Simulation summary

Within r2SCAN, interfacial K interstitial in the abrupt model of SiO2 on Si(001) (0.42 × 10¹⁴ atoms per square centimeter) (remark: an idealized interface; this method failed its lab check) is found to have an energy of segregation from the silicon interior to the interface of -5.57 eV and an upward shift of the SiO2 band edges relative to silicon caused by the dopant of -1.52 eV.

substitutional As on the Ge/Si site at the PtSi(110)/Si0.5Ge0.5(111) interface (0.63 × 10¹⁴ atoms per square centimeter) was studied in r2SCAN (remark: a nearly equal site gives another shift; the reference site may not be converged; an idealized interface; this method failed its lab check), where its energy to transfer the dopant from the Si0.5Ge0.5 interior to the interface equals -0.66 eV and its energy to transfer the dopant from the PtSi interior to the interface equals -1.70 eV.

W substituting for Ti at the Ti5Si3(0001)/Si(111) interface (1.95 × 10¹⁴ atoms per square centimeter) was studied in r2SCAN (remark: the contact is strongly strained; an idealized interface; this method failed its lab check), where its energy to transfer the dopant from the Ti5Si3 interior to the interface equals 0.10 eV.

Within r2SCAN, Si(001)/Ti5Si3(10-11) heterointerface with Sn atoms occupying Si sites (0.56 × 10¹⁴ atoms per square centimeter) (remark: another sort of site lies lower; the contact is strongly strained; an idealized interface; this method failed its lab check) is found to have an energy of segregation from the silicon interior to the interface of -0.37 eV and an energy to transfer the dopant from the Ti5Si3 interior to the interface of -1.37 eV.

Within r2SCAN, In substituting for Ge or Si at the Si/Si0.75Ge0.25(001) interface (0.83 × 10¹⁴ atoms per square centimeter) (remark: the alloy is an ordered stand-in) is found to have an energy to transfer the dopant from the Si0.75Ge0.25 interior to the interface of 0.02 eV and an energy of segregation from the silicon interior to the interface of -0.10 eV.

substitutional Er on the Ti site at the C49-TiSi2(010)/Si0.5Ge0.5(001) interface (0.81 × 10¹⁴ atoms per square centimeter) was studied in r2SCAN (remark: an idealized interface; this method failed its lab check), where its segregation energy E_seg referenced to C49-TiSi2 bulk (negative = favors interface) equals -1.32 eV and its ΔΦBn (doped − undoped) equals 0.01 eV.

Ge(111)/NiGe(101) heterointerface with Bi atoms occupying Ge sites (1.79 × 10¹⁴ atoms per square centimeter) was studied in HSE06 (remark: the reference site may not be converged; an idealized interface; the same calculation in r2SCAN failed its lab check), where its energy of segregation from the germanium interior to the interface equals -1.39 eV, its energy to transfer the dopant from the NiGe interior to the interface equals -0.95 eV and its energy to move the dopant from the germanium interior to the NiGe interior equals -0.44 eV.

substitutional B on the Ga site at the InAs/GaSb(001) interface (1.33 × 10¹⁴ atoms per square centimeter) was studied in HSE06, where its energy to transfer the dopant from the GaSb interior to the interface equals 0.00 eV and its shift of the VBO and CBO (InAs − GaSb) equals 0.00 eV.

Within HSE06, the fluorine interstitial at the interface between In0.25Ga0.75N and the GaN(0001) substrate (2.85 × 10¹⁴ atoms per square centimeter) is found to have an energy to transfer the dopant from the GaN interior to the interface of -0.62 eV, an energy to transfer the dopant from the In0.25Ga0.75N interior to the interface of 0.03 eV and a partition energy in In0.25Ga0.75N relative to GaN of -0.65 eV.

interstitial Ni at the SiO2/Si(001) interface, graded model (0.42 × 10¹⁴ atoms per square centimeter) was studied in r2SCAN (remark: an idealized interface; this method failed its lab check), where its energy of segregation from the silicon interior to the interface equals -0.19 eV and its upward shift of the SiO2 band edges relative to silicon caused by the dopant equals 0.00 eV.

Within r2SCAN, Si(111)/Y3Si5(0001) heterointerface with Al atoms occupying Si sites (1.3 × 10¹⁴ atoms per square centimeter) (remark: the reference site may not be converged; an idealized interface; this method failed its lab check) is found to have an energy of segregation from the silicon interior to the interface of -0.91 eV, an energy to transfer the dopant from the Y3Si5 interior to the interface of 0.04 eV and an energy to move the dopant from the silicon interior to the Y3Si5 interior of -0.95 eV.

Zn in place of Ge or Si at the interface of Si0.5Ge0.5 on Ge(001) (1.55×10¹⁴ per cm²) was studied in HSE06 (remark: the alloy is an ordered stand-in), where its energy of segregation from the germanium interior to the interface equals 0.05 eV, its energy to transfer the dopant from the Si0.5Ge0.5 interior to the interface equals -0.38 eV and its energy to move the dopant from the germanium interior to the Si0.5Ge0.5 interior equals 0.43 eV.